a learned potential, quasi-harmonic to first order, on a structure that the potential relaxed and DFT didn't predicts that Zr<sub>6</sub>RuAs<sub>2</sub> [P-62m, No. 189] has an average linear thermal expansion coefficient at 300 K (machine-learning potential) of 8.8 ppm/°C, an average Grüneisen parameter at 300 K from a machine-learning potential of 1.74, a MLIP-predicted isochoric thermal pressure coefficient at 300 K of 3.50 MPa/K, an axial thermal expansivity along a at T = 300 K using a machine-learned force field of 1.3 ppm/°C, a b-axis CTE at 300 K (ML potential) of 1.3 ppm/°C and a linear thermal expansion coefficient α<sub>c</sub> at 300 K calculated with a machine learning interatomic potential of 23.6 ppm/°C.
a learned potential, quasi-harmonic to first order, on a structure that the potential relaxed and DFT didn't predicts that Ba<sub>2</sub>Au<sub>3</sub>Ge<sub>5</sub> [P-4m2, No. 115] has an average linear thermal expansion coefficient at 300 K (machine-learning potential) of 15.0 ppm/°C, an average Grüneisen parameter at 300 K from a machine-learning potential of 1.93, a MLIP-predicted isochoric thermal pressure coefficient at 300 K of 3.50 MPa/K, an axial thermal expansivity along a at T = 300 K using a machine-learned force field of 13.3 ppm/°C, a b-axis CTE at 300 K (ML potential) of 13.3 ppm/°C and a linear thermal expansion coefficient α<sub>c</sub> at 300 K calculated with a machine learning interatomic potential of 18.5 ppm/°C.
a learned potential, quasi-harmonic to first order, on a structure that the potential relaxed and DFT didn't gives LaNiGe [Pnma, No. 62] an average linear thermal expansion coefficient at 300 K (machine-learning potential) of 20.7 ppm/°C, an average Grüneisen parameter at 300 K from a machine-learning potential of 2.07, a MLIP-predicted isochoric thermal pressure coefficient at 300 K of 4.20 MPa/K, an axial thermal expansivity along a at T = 300 K using a machine-learned force field of 32.2 ppm/°C, a b-axis CTE at 300 K (ML potential) of 1.1 ppm/°C and a linear thermal expansion coefficient α<sub>c</sub> at 300 K calculated with a machine learning interatomic potential of 28.9 ppm/°C.
a learned potential, quasi-harmonic to first order, on a structure that the potential relaxed and DFT didn't gives Pd<sub>7</sub>Ag<sub>4</sub>Ge<sub>6</sub> [Im-3m, No. 229] an average linear thermal expansion coefficient at 300 K (machine-learning potential) of 15.1 ppm/°C, a linear thermal expansivity α averaged over 300–1000 K with a machine-learned force field of 15.5 ppm/°C, an average Grüneisen parameter at 300 K from a machine-learning potential of 2.51, a MLIP-predicted isochoric thermal pressure coefficient at 300 K of 6.34 MPa/K, an axial thermal expansivity along a at T = 300 K using a machine-learned force field of 15.1 ppm/°C and a b-axis CTE at 300 K (ML potential) of 15.1 ppm/°C.